Computed values

With r2SCAN-D4//ωB97X-D3(BJ), we obtain for the product complex of the gas-phase reaction Hf(CH3O)(MeCp)2(CH3) + B(OH)(OSiH3)2 → Hf(OB(OSiH3)2)(MeCp)2(CH3) + CH3OH (singlet; second reactant: a molecular model of boron's hydroxyl; surface modeled: silica) (remark: not checked against measurements) an enthalpy relative to the separated reactants at 298 K of -52.4 kJ/mol.

With r2SCAN-D4//ωB97X-D3(BJ), we obtain for a ligand-exchange intermediate for ScCl3(g) + AlH(CH3)2(g) → ScHCl2(g) + Al(CH3)2Cl(g) (singlet, with both the old and the new bonds) (remark: not checked against measurements) an enthalpy relative to the separated reactants at 298 K of -157.7 kJ/mol.

With PW6B95-D3(BJ)//ωB97X-D3(BJ), we obtain for a ligand-exchange intermediate for Ti(CH3)Cl3(g) + AlH3(g) → TiH(CH3)Cl2(g) + AlH2Cl(g) (singlet, with both the old and the new bonds) (remark: not checked against measurements) an enthalpy relative to the separated reactants at 298 K of -86.8 kJ/mol.

Calculations on the TaI5···SiCl3 pre-reaction complex for gas-phase abstraction leading to TaI4 + SiCl3I (doublet) with PBE0-D3(BJ)//ωB97X-D3(BJ) (remark: not checked against measurements; strong spin-orbit coupling is left out) yield an enthalpy relative to the separated reactants at 298 K of -15.5 kJ/mol.

Calculations on the product complex of the gas-phase reaction SiCl3(CH2CH2CH3) + Si(NH2)4 → Si(NH2)3(NHSiCl2(CH2CH2CH3)) + HCl (singlet; second reactant: a molecular model of an amino group; surface modeled: silicon nitride) with r2SCAN-D4//ωB97X-D3(BJ) (remark: not checked against measurements) yield an enthalpy relative to the separated reactants at 298 K of -35.9 kJ/mol.

With PW6B95-D3(BJ)//ωB97X-D3(BJ), we obtain for the precomplex for the vapor-phase addition of MoOF4 to cyclic CH2SiH2CH2SiH2 forming MoO(CH2SiH2CH2SiH2F)F3 (singlet; second reactant: a molecular model of a carbosilane ring of two Si; surface modeled: a low-k organosilicate) (remark: not checked against measurements) an enthalpy relative to the separated reactants at 298 K of -29.5 kJ/mol.

Calculations on a ligand-exchange intermediate for Al(CH3)2Cl(g) + Zn(C2H5)2(g) → Al(C2H5)(CH3)2(g) + Zn(C2H5)Cl(g) (singlet, with both the old and the new bonds) with PBE0-D3(BJ)//ωB97X-D3(BJ) (remark: not checked against measurements) yield an enthalpy relative to the separated reactants at 298 K of -69.6 kJ/mol.

Calculations on an intermediate of the gas-phase ligand exchange Rh(cod)Cp + Al(CH3)3 → Rh(CH3)(cod) + Al(CH3)2Cp (singlet, with both the old and the new bonds; cod: 1,5-cyclooctadiene) with ωB97M-V//ωB97X-D3(BJ) (remark: not checked against measurements) yield an enthalpy relative to the separated reactants at 298 K of 20.1 kJ/mol.

With r2SCAN-D4//ωB97X-D3(BJ), we obtain for the product adduct in the gas-phase ligand-exchange reaction of SiHCl3 with Al(CH3)3 to give SiHCl2CH3 and Al(CH3)2Cl (singlet) (remark: not checked against measurements) an enthalpy relative to the separated reactants at 298 K of -129.9 kJ/mol.

With PBE0-D3(BJ)//ωB97X-D3(BJ), we obtain for the reactant complex (RC) of the protolysis TaI5(g) + CH3OH(g) → Ta(CH3O)I4(g) + HI(g) (singlet) (remark: not checked against measurements) an enthalpy relative to the separated reactants at 298 K of -70.5 kJ/mol.

With ωB97M-V//ωB97X-D3(BJ), we obtain for a ligand-exchange intermediate for RuOF4(g) + AlCl3(g) → RuOClF3(g) + AlCl2F(g) (singlet, with both the old and the new bonds) (remark: not checked against measurements) an enthalpy relative to the separated reactants at 298 K of -120.5 kJ/mol.

Calculations on a ligand-exchange intermediate for WOF4(g) + AlH3(g) → WH(O)F3(g) + AlH2F(g) (singlet, with both the old and the new bonds) with PW6B95-D3(BJ)//ωB97X-D3(BJ) (ωB97X-V for some structures) (remark: not checked against measurements) yield an enthalpy relative to the separated reactants at 298 K of -129.5 kJ/mol.

With PW6B95-D3(BJ)//ωB97X-D3(BJ), we obtain for the product complex of the gas-phase protolysis Ir(C2H4)2Cp + CH3OH → Ir(C2H4)2(CH3O) + CpH (singlet) (remark: not checked against measurements) an enthalpy relative to the separated reactants at 298 K of 93.2 kJ/mol.

With r2SCAN-D4//ωB97X-D3(BJ), we obtain for the reactant adduct in the vapor-phase ligand-exchange step BCl3 + SiH3N(CH3)2 → BCl2N(CH3)2 + SiH3Cl (singlet) (remark: not checked against measurements) an enthalpy relative to the separated reactants at 298 K of -94.3 kJ/mol.

Calculations on the product complex of the gas-phase ligand exchange Cu(iPr-amd) + Al(CH3)2Cl → CuCl + Al(iPr-amd)(CH3)2 (singlet; iPr-amd: N,N'-diisopropylacetamidinate) with PBE0-D3(BJ)//ωB97X-D3(BJ) (remark: not checked against measurements) yield an enthalpy relative to the separated reactants at 298 K of -257.4 kJ/mol.

With r2SCAN-D4//ωB97X-D3(BJ), we obtain for the reactant complex of the gas-phase reaction Al(CH3CH(CH3)O)(CH3)2 + cyclo[OSiH2OSiH2OSiH2] → Al(OSiH2OSiH2OSiH2CH3)(CH3CH(CH3)O)(CH3) (singlet; second reactant: a molecular model of a siloxane ring of three Si; surface modeled: silica) (remark: not checked against measurements) an enthalpy relative to the separated reactants at 298 K of -95.8 kJ/mol.